We ran HISS on a single H trapped at an O vacancy in amorphous In–Ge–O with an In:Ge cation ratio of 5:1 (remark: a learned potential made the glass; not checked against measurements) and found that its σ over sites of the H insertion energy per atom, from H2 gas into the vacancy, empty charge state 0, filled charge state +1, E_F = CBM is 0.39 eV and its σ over sites of the H insertion energy per atom, from H2 gas into the vacancy, empty charge state +2, filled charge state +1, E_F = CBM is 0.48 eV. When the hexagonal La2O3(0001) surface, bare to begin with, after 3.3 O per nm² were each replaced by 2 Br (in-plane supercell area: 1.20 nm2) is calculated with rev-vdW-DF2//r²SCAN+rVV10 (remark: a rebuilt layer, which a real surface needn't reach), the ΔV_vac relative to the unmodified surface, referenced to the bulk-like potential in the slab interior is 1.64 eV.